First-principles data

Crystal; Symmetry; System; Method; Result
BaGa4O7; C2/c; -; hybrid DFT (HSE06); "lattice parameter a 13.69 angstrom; cell length b 9.420 angstrom; c-axis lattice parameter 5.797 angstrom"
Sr2Ni2As2N (010) surface; C2/m; slab thickness = 4.0 Å; hybrid DFT (HSE06); calculated bandgap energy 0.00 eV